DFT results

LaYGa2O6 (space group R32) by DFT-LDA (remark: doubtful: the cell and its end members may not have kept one structure) => energy of mixing from LaGaO3 and YGaO3 in the R-3c structure 12.96 meV/atom